Simulation summary

magnesium palladium silicide (Mg5Pd6Si) in Cmmm / r²SCAN / electrons per atom (filled shells, Pd 4d): 9.6 / band centre from the Fermi level (filled shells, Pd 4d): -3.45 eV / electrons per atom (filled shells, Si 3p): 3.2 / band centre from the Fermi level (filled shells, Si 3p): -4.02 eV